SiGeAs2O (space group P21) was studied in GGA-PBE (remark: doubtful: it includes the strain energy of another functional's geometry), where its ΔEf equals -0.52 eV atom⁻¹.
Within GGA-PBE, fluorite-type CoSi2 (space group Fm-3m) is found to have a density of states within about 0.2 eV of the Fermi energy of 0.333 states/eV per atom and a mean Fermi velocity ⟨vF⟩ of 7.627 10⁵ m/s.
Within HSE06@PBE, CaSn2ZnO4 (space group I4mm) (+2% biaxial strain in the (001) plane) is found to have a calculated lowest direct bandgap of 2.302 eV.
α-SnO (space group P4/nmm) was studied in r²SCAN+rVV10, where its density of states within about 0.2 eV of the Fermi energy equals 0.026 states/eV per atom.
Mg3CdZn2O6 (space group P3m1) (-1% biaxial strain in the (0001) plane) was studied in GGA-PBE, where its volume equals 12.9 Å³ per atom.
Within PBE+D3(BJ), In4S3Se3 (space group P2/m) is found to have a volume of 24.1 Å³ per atom.
Within GGA-PBE, Cu2InGaO4 (space group P-3m1) (+0.8% biaxial strain in the (10-10) plane) (remark: without LO-TO splitting) is found to have a top zone-centre optical mode of 674 1/cm.
YSc2GaN4 (space group P4/mmm) (+1.5% biaxial strain in the (001) plane) was studied in GGA-PBE, where its a equals 3.341 Å, its unit-cell parameter c equals 8.868 Å, its volumetric mass density equals 5.108 g/cm³, its average nearest-neighbor distance ⟨dNN⟩ equals 2.134 Å, its shortest Sc–neighbor distance in the first coordination shell equals 2.065 Å and its longest Sc bond length in the first coordination shell equals 2.369 Å.
Within MS2, Ca2N (space group R-3m) (at 3 GPa) is found to have a calculated band-gap energy of 0.00 eV.
A sheet of Sc2P2SeS3Te2 was studied in GGA-PBEsol, where its calculated lowest direct bandgap equals 1.183 eV.
In2AlPSb2 (space group I-4m2) was studied in WC, where its volume equals 29.3 Å³ per atom.
Within SCAN, ScInGaN3 (space group P3m1) (-1.6% biaxial strain in the (10-10) plane) (remark: doubtful) is found to have a directionally averaged hole effective mass (harmonic mean) of 0.661 mₑ.
Within GGA-PBE, Ba3MnSi3 (space group Cmce) is found to have a net spin moment of 0.04 μB per atom.
Within GGA-PBE, a sheet of ZrSn3S8 is found to have an effective mass of electrons of 0.35 mₑ.
Within MACE-MPA-0 (machine-learned potential), KInBrI (space group R3m) (at 1.5 GPa) is found to have a volume of 38.4 Å³ per atom.
Within GGA-PBE, ZrTiO4 (space group Pc) (on the lattice of HfZrO4) (remark: doubtful) is found to have a directionally averaged hole effective mass (harmonic mean) of 1.631 mₑ.